Calculated properties

Crystal, Space group, System, Functional, Remark, Result
IrPt₄Ag₃, #156, +1% biaxial strain in the (0001) plane, DFT (PBEsol), -, lattice constant a 2.783 Å; lattice constant c 18.58 Å; density 17.27 g/cm³; mean distance to the nearest neighbour 2.765 Å; shortest distance from Ag to its first shell of neighbours 2.783 Å; longest distance from Ag to its first shell of neighbours 2.884 Å
C14H14N4O4, P-1, at 0.5 GPa, HSEsol, -, calculated band gap 3.1 eV
Pt₄CoNi, #129, +4.5% shear strain between [110] and [001], DFT (PBEsol), -, calculated band gap 0.0 eV
FeCo₃Pt, #11, -1.5% biaxial strain in the (001) plane, DFT (PBEsol), -, lattice constant a 5.591 Å; lattice constant b 3.543 Å; lattice constant c 5.805 Å; density 12.36 g/cm³; mean distance to the nearest neighbour 2.425 Å; shortest distance from Co to its first shell of neighbours 2.372 Å
HIrS2, Pmn21, -, TASK, -, hole mass (harmonic mean over directions) 0.310 m_e; median energy of the optical transitions 3.865 eV
Ti2Nb4Ni9, Cm, -, GAM, doubtful: it includes the strain energy of another functional's geometry, energy of formation -0.1 eV per atom
Mg₂HfGeO₆, #146, +1.2% uniaxial strain along [0001], DFT (PBEsol), -, calculated smallest direct gap 4.030 eV
Ta₅Mn₄Ni, #123, -, MACE-MPA-0 (machine-learned potential), -, bulk modulus 231 GPa
ScIn2BN4, R3m, -, PET-MAD-S 1.6 (machine-learned potential), -, lowest optical phonon at the zone centre (negative if imaginary) -294.9 cm⁻¹
In₃AlNP₃, #156, -, r2SCAN meta-GGA, -, density 4.571 g/cm³; mean distance to the nearest neighbour 2.347 Å; lattice constant a 3.936 Å; lattice constant c 12.95 Å; mean distance from the P site to its 4 nearest neighbours 2.463 Å
Au12In3Sn, P4/mmm, -, r2SCAN meta-GGA, -, density 15.82 g/cm³; mean distance to the nearest neighbour 2.957 Å; lattice constant a 4.184 Å; lattice constant c 16.95 Å; mean distance from the Au site to its 12 nearest neighbours 2.971 Å
AgCuZn₄, #12, -3% biaxial strain in the (100) plane, r2SCAN+D3(BJ), -, volume 13 Å³ per atom
Mg₅Pd₄Ni, #123, -, r2SCAN meta-GGA, -, lattice constant a 3.037 Å; lattice constant c 16.54 Å; density 6.596 g/cm³; mean distance to the nearest neighbour 2.701 Å
Pd₂AuIn, #123, -, AM05, -, energy of formation -0.5 eV per atom
MoAu5, P2/m, -0.8% biaxial strain in the (001) plane, r2SCAN meta-GGA, -, net moment 0.0 μB per atom
C6N6O3, P21, at 2 GPa, r2SCAN+D4, -, volume 11 Å³ per atom
KCd₂F₅, #71, -, HSE06 hybrid DFT, -, calculated band gap 5.4 eV
ZnRhSi2, P4/nmm, -, DFT-LDA, doubtful: it includes the strain energy of another functional's geometry, energy of formation -0.3 eV per atom
AgSn, #65, -, r2SCAN meta-GGA, -, volume 24 Å³ per atom
Hf₄NiPd₇Zn₄, #215, on the lattice of Hf4NiPd7Sn4, HSE06 hybrid DFT, -, density of states within about 0.4 eV of the Fermi level 0.477 states/eV per atom
C5FeSe5, C2/c, "+2% biaxial strain in the (100) plane, other dimensions held", HSE06 hybrid DFT, -, mean electron mass 2.58 electron masses
Sr₃Y₂Cu₂O₅Se₂, #139, on the lattice of Sr3Sc2Cu2O5Se2, DFT (PBEsol), -, hole mass (harmonic mean over directions) 0.697 m_e
TiSn₃SSe₇, #156, -, optB88-vdW, -, energy of formation -0.5 eV per atom
Rb2NaSmCl6, Fm-3m, on the lattice of Cs2NaSmCl6, DFT (PBEsol), -, density of states within about 0.2 eV of the Fermi level 1.119 states/eV per atom; spin polarisation near the Fermi level 100 %; largest spin moment on one atom 5.044 μB
VReTe₄, #8, at 4 GPa, HSEsol, -, calculated band gap 0.0 eV
Tl₂O, #166, "+1.5% uniaxial strain along [11-20], other dimensions held", PET-MAD-S 1.6+D3(BJ) (machine-learned potential), -, "energy relative to the unstrained cell 0.982 meV/atom; uniaxial stress, positive in tension 0.865 GPa"
Li₅HCl₄, #139, "+2% uniaxial strain along [110], other dimensions held", SevenNet-0+D3(BJ) (machine-learned potential), -, "energy relative to the unstrained cell 1.276 meV/atom; uniaxial stress, positive in tension 1.330 GPa"
UPt₂Sn, #194, "+2.4% biaxial strain in the (0001) plane, other dimensions held", PET-OMat-S (machine-learned potential), doubtful: it relaxed to a cell whose proportions differ from the given one's by over 8%, "energy relative to the unstrained cell 20.18 meV/atom; mean in-plane stress, positive in tension 5.368 GPa"
In₃PBi₂, #123, -, HSE06 hybrid DFT, -, energy of formation 0.2 eV per atom
HfSnPtS₆, #163, -, r2SCAN+rVV10, -, volume 22 Å³ per atom
Cu₂AlF₅, #71, -, PET-MAD-S 1.6 (machine-learned potential), -, volume 11 Å³ per atom
Mo₈Co, #139, -, DFT (PBEsol), -, volume 15 Å³ per atom